Simulation summary

| Compound | Symmetry | System | Theory | Total spin-up minus spin-down population of the Mg atoms [electrons] | Total spin-up minus spin-down population of the O atoms [electrons] | Total spin-up minus spin-down population of the Os atoms [electrons] |
|---|---|---|---|---|---|---|
| MgO | Fm-3m | Os dopant on a Mg site, charge -1, spin 1/2, about D4h symmetry | hybrid DFT (HSE06) | 0.04 | 0.24 | 0.72 |